transition-state theory on optB88-vdW//r2SCAN+rVV10 run on amorphous HfO2 surface bearing 6.7 OH groups per nm², reaction [C2H5O]* + Hf(NEtMe)4 → NEtMe* + [C2H5O]Hf(NEtMe)3 (Hf(NEtMe)4 = tetrakis(ethylmethylamido)hafnium) at a full inhibitor layer of ethanol (bound by EtOH + OH* → C2H5O* + H2O; 5.9 per nm²), less one molecule per cell,, surface cell area 1.19 nm², p = 10 Pa (remark: not checked against measurements; crowded by its periodic images; from a constrained structure, not a true saddle; one patch of a glass that a learned potential made; with estimated vibrations) finished: Arrhenius activation energy for reaction from the adsorbed state (250 °C) = 2.14 eV, common logarithm of the forward reaction rate coefficient (per second, from the adsorbed state) at 250 °C = -8.7
transition-state theory on ωB97M-V//r2SCAN+rVV10 run on amorphous SiO2 with 4.1 OH per nm², reaction C8H18O3P* + H2 → OctPO3H2 + H* at a full inhibitor layer of octylphosphonic acid (bound by OctPO3H2 + OH* → PC8H18O3* + H2O; 4.1 per nm²), 1.45 nm² cell, gas at 10 Pa (remark: r2SCAN+rVV10 missed its lab check on layers' densities and losses; one patch of a glass that a learned potential made; the reference surface relaxed to a lower form; the slab has a lower form) finished: Arrhenius activation energy for reaction from the adsorbed state (250 °C) = 1.82 eV, common logarithm of the forward reaction rate coefficient (per second, from the adsorbed state) at 250 °C = -6.1, log10 of the back-reaction rate constant in s⁻¹ at 250 °C = 6.0, Ea,des of the gaseous product at 250 °C (Arrhenius) = 1.36 eV, log10 of the desorption rate constant of the gaseous product in s⁻¹ at 250 °C = 8.4, log10 of the reaction probability per impingement at T = 250 °C = -19.6
transition-state theory on optB88-vdW//r2SCAN+rVV10 run on bare TiN(100), reaction LaCp3 → C15H14La* + H* (by C-H scission, on the surface's metal atoms; LaCp3 = tris(cyclopentadienyl)lanthanum) at a full inhibitor layer of aniline (bound by aniline → C6H6N* + ½ H2; 4.5 per nm²), 1.78 nm² cell, gas at 10 Pa (remark: not checked against measurements; its electronic state is in doubt; other bonds change too; with estimated vibrations) finished: Arrhenius activation energy for reaction from the adsorbed state (250 °C) = 2.89 eV, common logarithm of the forward reaction rate coefficient (per second, from the adsorbed state) at 250 °C = -15.2
transition-state theory on rev-vdW-DF2//r2SCAN+rVV10 run on W(110), with half a layer of O in threefold hollows (2×1), reaction [C6H6N]* + HfCl4 → Cl* + [C6H6N]HfCl3* at a full inhibitor layer of aniline (bound by aniline → C6H6N* + ½ H2; 3.5 per nm²), less one molecule per cell,, 1.70 nm² cell, gas at 10 Pa (remark: not checked against measurements; from a constrained structure, not a true saddle; with estimated vibrations) finished: Arrhenius activation energy for reaction from the adsorbed state (250 °C) = 0.35 eV, common logarithm of the forward reaction rate coefficient (per second, from the adsorbed state) at 250 °C = 9.7, log10 of the forward turnover frequency in s⁻¹ at 250 °C, neglecting the reverse reaction = 1.5
transition-state theory on r2SCAN+rVV10 run on pristine Ru(10-10), reaction HfCl4 → HfCl3* + Cl* at a full inhibitor layer of aniline (bound by aniline → C6H6N* + ½ H2; 3.3 per nm²), less one molecule per cell,, surface cell area 0.92 nm², p = 10 Pa (remark: not checked against measurements; r2SCAN+rVV10's magnetism here may be an artefact; with estimated vibrations) finished: Arrhenius activation energy for reaction from the adsorbed state (250 °C) = 0.50 eV, log10 of the frequency factor for reaction of the adsorbed molecule in s⁻¹ at 250 °C = 13.1, common logarithm of the forward reaction rate coefficient (per second, from the adsorbed state) at 250 °C = 8.3, log10 of the back-reaction rate constant in s⁻¹ at 250 °C = 3.7, log10 of the forward turnover frequency in s⁻¹ at 250 °C, neglecting the reverse reaction = 4.1
transition-state theory on rev-vdW-DF2//r2SCAN+rVV10 run on pristine Cu(111), reaction Ir(MeCp)(chd) → C12H14Ir* + H* (by C-H scission; Ir(MeCp)(chd) = (1,3-cyclohexadiene)(methylcyclopentadienyl)iridium) at a full inhibitor layer of aniline (bound by aniline → C6H6N* + ½ H2; 5.4 per nm²), surface cell area 1.48 nm², p = 10 Pa (remark: not checked against measurements; a surface atom is drawn up, over an unknown barrier; from a constrained structure, not a true saddle; with estimated vibrations) finished: Arrhenius activation energy for reaction from the adsorbed state (250 °C) = 2.67 eV, common logarithm of the forward reaction rate coefficient (per second, from the adsorbed state) at 250 °C = -12.3, log10 of the reaction probability per impingement at T = 250 °C = -27.3